Simulation summary

| crystal | symmetry | theory | remark | magnetic moment per atom [μB per atom] |
|---|---|---|---|---|
| Ni₅Sc | P6/mmm | r2SCAN | - | 0.3 |
| SbTc₂Ti | Fm-3m | PBEsol | - | 0.0 |
| BeCu₂SnTe₄ | Pc | r2SCAN+rVV10 | - | 0.0 |
| Cu₁₆NbO₂₄Sr₇ | P1 | r2SCAN+U | the magnetic order is undecided | 0.1 |
| Al₂C₂TaTi₃ | P3m1 | r2SCAN | - | 0.0 |
| BeCdP₄Si₂ | I-4 | r2SCAN+rVV10 | - | 0.0 |
| BaLa₂O₅Pd | P4/mbm | r2SCAN | - | 0.0 |
| Al₂Se₆Zn₃ | R3 | HSE06 | - | 0.0 |
| C₄H₆ON₂S₂ | P-1 | r2SCAN+rVV10 | - | 0.0 |
| Li₇Mg₅ | C2/m | r2SCAN+rVV10 | - | 0.0 |
| RhHg7As16 | P1 | r2SCAN+rVV10 | - | 0.0 |
| PtSc₂Sn | P2₁/m | r2SCAN+rVV10 | - | 0.0 |
| Lu₂O₁₂W₃ | Pbcn | r2SCAN | - | 0.0 |
| Ba5Nb4O15 | P-3m1 | r2SCAN | - | 0.0 |
| LiN₄Ti₄ | I4/m | r2SCAN+rVV10 | - | 0.0 |
| Ba₇O₂Sb₃ | I4/mmm | r2SCAN | - | 0.0 |